Simulation summary

formula & symmetry & theory & magnetic moment [μB/atom] \\
\hline
rubidium nickel silicide (RbNi2Si2) & I4/mmm, no. 139 & DFT-PBEsol & 0.00 \\
sodium yttrium silver selenide (NaY2AgSe4) & P2/m, no. 10 & r2SCAN+rVV10 & 0.00 \\
bismuth copper oxide (BiCuO2) & R-3m, no. 166 & DFT-HSE06 & 0.00 \\
intermetallic CoNiBe3 & Cmcm, no. 63 & DFT-r2SCAN & 0.00 \\
indium tin telluride (InSnTe) & R-3m, no. 166 & r2SCAN+rVV10 & 0.00 \\
LaTcPO & P4/nmm, no. 129 & DFT-PBEsol & 0.00 \\
LaAgSeCl2 & Cmcm, no. 63 & r2SCAN+D4 & 0.00 \\
spinel tin nitride & - & DFT-r2SCAN & 0.00 \\